First-principles data

Ni3P2 (P4/mbm) (under 6 GPa) was studied in PET-OMat-S (machine-learned potential), where its V/N equals 11 A^3/atom.
ZrTi2MoZn2 (Cmmm) (-3% [001] uniaxial strain) was studied in r²SCAN, where its lattice parameter a equals 4.561 Å, its b-axis length equals 13.56 Å, its c lattice constant equals 3.198 Å, its density ρ equals 6.945 g cm⁻³, its mean nearest-neighbour distance equals 2.722 Å and its shortest Zr nearest-neighbour distance equals 2.785 Å.
Within HSE, 15R-SiC (R3m) (+0.75% shear strain between [11-20] and [1-100]) is found to have a calculated direct gap Eg,dir of 4.294 eV. When unstrained SiC (3C, F-43m) is measured, the smallest direct gap is 6.0 eV (298 K).
In3AlAs4 (R-3m) was studied in HSE, where its calculated band gap Eg equals 0.0 eV.
CsMg2Pb2As3 (Pmmm) (on the lattice of CsMg2Cd2As3) was studied in TASK, where its near-Fermi-level density of states (DOS, window half-width ≈ 0.2 eV) equals 0.113 states/eV per atom.
Rb5RhTeO2 (P4/mmm) was studied in LDA, where its net spin moment equals 0.2 Bohr magnetons per atom.
Ti2WS2Se4 (P3m1) was studied in r2SCAN+D3(BJ), where its density ρ equals 5.753 g cm⁻³, its mean nearest-neighbour distance equals 2.505 Å, its lattice parameter a equals 3.355 Å, its c lattice constant equals 19.53 Å and its ⟨dNN⟩ (W site, 6-fold coordination) equals 2.451 Å.
Within PET-OMat-S (machine-learned potential), TiMo5 (Cmmm) is found to have a V/N of 16 A^3/atom.
Within r²SCAN, SrMgSn2O6 (R3) (remark: doubtful) is found to have a mh* (harmonic average over directions) of 3.116 m₀.
Within HSE06+D3(BJ), monoclinic CBr4 (C2/c) (remark: without LO-TO splitting) is found to have an ω_max(Γ) of 696 cm^-1.
Within PBEsol+DMFT, Nb2MoS2Se4 (P3m1) (+1.2% uniaxial strain along [11-20]) is found to have a max. long-lived d moment (PM state) of 0.260 μ_B, a largest unscreened (instantaneous) d-shell local moment of 1.758 μ_B and a quasi-particle mass in units of the bare band mass of 1.170.
V2CTe (P6_3/mmc) was studied in r²SCAN, where its elastic tensor component C33 equals 244.4 GPa, its elastic tensor component C44 equals 43.74 GPa, its Poisson's ratio (Voigt–Reuss–Hill average) equals 0.333, its polycrystalline longitudinal sound velocity equals 5.596 km/s, its shear sound speed (polycrystalline) equals 2.801 km/s and its θD from the mean sound velocity equals 389.6 K.
VSnPtTe6 (Cm) was studied in r²SCAN, where its V/N equals 29 A^3/atom.
UPt2Al3 (P6/mmm) was studied in PBEsol+SOC (remark: not the ground state), where its near-Fermi-level density of states (DOS, window half-width ≈ 0.2 eV) equals 1.167 states/eV per atom, its highest spin magnetic moment among all atomic sites equals 1.227 μ_B and its maximum absolute local orbital moment equals 1.688 μ_B.
PbSiCl6 (Fm-3m) was studied in PET-MAD-S 1.6 (machine-learned potential), where its ΔHf equals -1.1 eV per atom.
Mg2ZrHfN4 (P2/m) was studied in r²SCAN, where its mh* (harmonic average over directions) equals 0.485 m₀.
C8H5IN4 (P-1) (under 3 GPa) was studied in vdW-DF3-opt2, where its calculated direct gap Eg,dir equals 2.155 eV.
GdAgIn (P-62m) (lattice parameters set to GdCuIn values) was studied in GGA-PBEsol, where its near-Fermi-level density of states (DOS, window half-width ≈ 0.2 eV) equals 0.488 states/eV per atom, its electron spin polarization in an energy window around EF equals -6.93 % and its highest spin magnetic moment among all atomic sites equals 6.824 μ_B.
InGa2BN4 (P-4m2) was studied in N12-SX, where its calculated direct gap Eg,dir equals 2.508 eV.
Within rev-vdW-DF2, Hf4ZrS10 (C2/m) (+4.5% shear strain between [010] and [001]) is found to have a calculated band gap Eg of 0.8 eV.
Within PET-OMAD-S (machine-learned potential), Au2C3S3 (P-1) (remark: without LO-TO splitting) is found to have an ω_max(Γ) of 1469 cm^-1.
Within optB86b-vdW, V2TiMoS8 (Pmm2) (remark: doubtful: it includes the strain energy of another functional's geometry) is found to have a ΔHf of -1.1 eV per atom.
Pd2AgSn (P4/mmm) was studied in PBEsol+SOC (remark: doubtful: it includes the strain energy of another functional's geometry), where its ΔHf equals -0.4 eV per atom.
Within r²SCAN, CuGeNS (R3m) is found to have a V/N of 20 A^3/atom.
VNiSi (P63/mmc) was studied in r²SCAN, where its ΔHf equals -0.5 eV per atom.
Within GLLB-SC, orthorhombic-I HfO2 (Pbca) (under +1.5% shear between [001] and [010]) is found to have a calculated direct gap Eg,dir of 7.522 eV. When unstrained HfO2 (phase not stated) is measured, the smallest direct gap is 5.9 eV.
Within WC, NiMoH6 (R-3m) is found to have a near-Fermi-level density of states (DOS, window half-width ≈ 0.2 eV) of 0.348 states/eV per atom.
MnGeO2 (Cmc2_1) (+2% isotropic strain within the (010) plane) was studied in r2SCAN+rVV10, where its largest Ge–ligand distance in the first coordination shell equals 1.917 Å and its strain along the (010) plane normal equals -2.059 %.
Within HSE, InGaAl8As4P6 (Pm) is found to have a calculated direct gap Eg,dir of 2.075 eV.
Within GGA-PBEsol, V2O5 (Pbam) (remark: doubtful: it relaxed to a cell whose proportions differ from the given one's by over 8%) is found to have an electron band mass of 0.88 m₀.
SrTiH4 (R-3m) was studied in PET-MAD-S 1.6 (machine-learned potential) (remark: without LO-TO splitting), where its ω_max(Γ) equals 1368 cm^-1.
Mn2CoSi3 (Cmmm) (+4.5% [100] uniaxial strain) was studied in CHGNet 0.3.0 (machine-learned potential), where its V/N equals 14 A^3/atom.